First-principles data

Formula; Symmetry; Method; Result
Cd2ZnTe3; Cc; r2SCAN+rVV10; "elastic constant (C44) 14.7 GPa; elastic constant (C55) 14.4 GPa; elastic constant (C66) 18.9 GPa; elastic constant (C15) 6.5 GPa; elastic constant (C25) -6.0 GPa; elastic constant (C35) 0.2 GPa"
orthorhombic Li₅AsS₄Br₂; Amm2, No. 38; DFT-r2SCAN; "hole mass (along b) 0.88 m_e; hole mass (along c) 3.9 m_e; hole mass (along a) 5.7 m_e"
orthorhombic Ca₃Pt₄Zn₄; Immm, No. 71; DFT-r2SCAN; "wavelength (dip in reflectance) 510 nm; reflectance (dip in reflectance) 51 %"
Rb4NpF10; I4/m; r2SCAN+U; "electrons per atom (filled shells, F 2p) 5.5; band centre from the Fermi level (filled shells, F 2p) -2.61 eV"
BaNi3Si2; C2/m; DFT-r2SCAN; "electrons per atom (filled shells, Ba 5p) 6.0; band centre from the Fermi level (filled shells, Ba 5p) -13.63 eV; electrons per atom (filled shells, Ni 3d) 8.9; band centre from the Fermi level (filled shells, Ni 3d) -2.20 eV; electrons per atom (filled shells, Si 3p) 3.3; band centre from the Fermi level (filled shells, Si 3p) -3.30 eV"
TiFe4Ga3; Pmmm; DFT-r2SCAN; "permittivity at 633 nm (ε1) -4.8; permittivity at 633 nm (ε2) 19"
orthorhombic Sr₆Zn₅Ga; Cmmm, No. 65; DFT-r2SCAN; "reflectance (450 nm) 64 %; reflectance (550 nm) 63 %; reflectance (633 nm) 63 %; reflectance (650 nm) 62 %"
LiLaGe; P-62m; DFT-r2SCAN; "sunlight absorbed by an opaque piece 52 %; daylight through a 10 nm film 19 %; width of hyperbolic range 0.00 eV; mean interband ε2 from 800 to 2500 nm 11"